wurtzite gallium mononitride, zinc replacing gallium adjacent to boron replacing gallium (Zn_Ga–B_Ga), most stable configuration of each charge state by DD-r2SCAN (remark: not checked against measurements) -> lowest principal value of the defect elastic dipole, q = -1, Fermi energy at the valence-band maximum (expansion positive) -16.4 eV, intermediate principal double-force moment of the defect (elastic dipole, positive = expansive), charge -1, Fermi level at the top of the valence band -14.3 eV, maximum eigenvalue of the elastic dipole tensor Pij for q = -1 and EF = E_VBM (positive = expansive) -12.7 eV
monoclinic hafnium(IV) oxide (space group No. 14), niobium replacing hafnium adjacent to nitrogen replacing oxygen (Nb_Hf–N_O), most stable configuration of each charge state by r2SCAN (remark: the supercell may bias an open shell's anisotropy; not checked against measurements) -> lowest principal value of the defect elastic dipole, q = -1, Fermi energy at the valence-band maximum (expansion positive) -1.3 eV, intermediate principal double-force moment of the defect (elastic dipole, positive = expansive), charge -1, Fermi level at the top of the valence band -1.0 eV, maximum eigenvalue of the elastic dipole tensor Pij for q = -1 and EF = E_VBM (positive = expansive) 4.9 eV
wurtzite aluminium nitride, zinc replacing aluminum adjacent to yttrium replacing aluminum (Zn_Al–Y_Al), most stable configuration of each charge state by DD-r2SCAN (remark: not checked against measurements) -> lowest principal value of the defect elastic dipole, q = +1, Fermi energy at the valence-band maximum (expansion positive) 19.2 eV, intermediate principal double-force moment of the defect (elastic dipole, positive = expansive), charge +1, Fermi level at the top of the valence band 23.3 eV, maximum eigenvalue of the elastic dipole tensor Pij for q = +1 and EF = E_VBM (positive = expansive) 25.0 eV
diamond cubic elemental silicon (space group No. 227), substitutional selenium impurity adjacent to a substitutional bismuth impurity (Se_Si–Bi_Si), most stable configuration of each charge state by HSE06 -> lowest principal value of the defect elastic dipole, q = +1, Fermi energy at the valence-band maximum (expansion positive) 7.9 eV, intermediate principal double-force moment of the defect (elastic dipole, positive = expansive), charge +1, Fermi level at the top of the valence band 7.9 eV, maximum eigenvalue of the elastic dipole tensor Pij for q = +1 and EF = E_VBM (positive = expansive) 17.5 eV